We ran PBEsol on V2Ni5Pd5 (space group Pmmm) and found that its V/N is 12.5 Å³/atom. When Hf2FeSi2 (space group C2/m) is calculated with r2SCAN, the calculated E_gap is 0.00 eV. When TiIr4In3 (space group I4/mmm) is calculated with PBEsol, the mean density of states in a window of roughly ±0.2 eV centred on E_F is 0.356 states/eV per atom. When MnAl (space group Pm-3m) ((110)-plane biaxial strain: +1%) is calculated with LDA, the mean density of states in a window of roughly ±0.2 eV centred on E_F is 1.213 states/eV per atom, the mean magnitude of the group velocity on the Fermi surface is 2.291 10⁵ m/s, the spin polarisation in the vicinity of the Fermi level is -74.13 % and the highest spin moment of any atom is 1.898 μ_B. When unstrained MnAl (τ, P4/mmm) is measured, the ordered moment is 1.94 μB (for Mn). When BaSrPb4O6 (space group Amm2) is calculated with TASK (remark: doubtful), the hole effective mass (harmonic mean over directions) is 0.784 m₀. We ran TASK on C16H8N2 (space group P-1) and found that its hole effective mass (harmonic mean over directions) is 3.266 m₀. When La3NbO7 (space group Cmcm) (uniaxially strained by +2.4% along [010], zero transverse strain) is calculated with HSE06, the calculated smallest direct gap is 4.647 eV, the elastic strain energy is 4.165 meV atom⁻¹ and the applied uniaxial stress (σ > 0 for tension) is 4.013 GPa. When CoCl2 (space group P-3m1) is calculated with LDA+U, the highest spin moment of any atom is 2.681 μ_B. Experimentally, CoCl2 (R-3m) has an ordered moment of 3.15 μB (for Co, 4.2 K).